Simulation summary

When Ni8OSe15 [P1] is calculated with HSE06, the computed E_gap is 1.49 eV.
When monoclinic KZr30Ge6Si2N10Te4 [P2/m] is calculated with r2SCAN, the density ρ is 6.42 g/cm³, the energy above the convex hull of competing phases is 17 meV/atom, the cohesive energy is 6.22 eV per atom and the electronic density of states at the Fermi level N(EF) is 0.38 per eV per atom.
We ran r2SCAN+rVV10 on orthorhombic CsAgZrS3 [Cmcm] and found that its shear elastic modulus is 26 GPa and its Young's modulus is 66 GPa.
We ran r2SCAN on the (0001) surface of Sc2Co3Ga [P63/mmc] and found that its vacuum work function is 3.35 eV.
When orthorhombic MgNbWO6 [P21212] is calculated with r2SCAN+U, the incompressibility is 160 GPa.
We ran r2SCAN+rVV10 on the (001) surface of tetragonal HgIn2SnS6 [I41/amd] and found that its VBM depth below vacuum is 6.17 eV.
We ran HSE06+D3 on monoclinic Cs3KW2S8 [C2/c] and found that its computed smallest direct band-gap energy Eg,dir is 3.07 eV and its density ρ is 3.95 g/cm³.
We ran r2SCAN+rVV10 on monoclinic IrIn31Sb32 [Cm] and found that its V/N is 34.4 Å^3/atom.